NiAs-type BaO | mBEEF | volume 20.7 Å³/atom